Task: estimate the DFT (PBE) result for HCC–Si(NH)–S–Si–Cl dimers at −1% strain.
Answer: energy cost of strain and steric crowding 1.97 eV per dimer and IE 4.28 eV

Task: estimate the r2SCAN meta-GGA result for the (331) surface of TiFeOsSi (F-43m) (no spin) (remark: may be polar).
Answer: E_surf 3.09 J/m²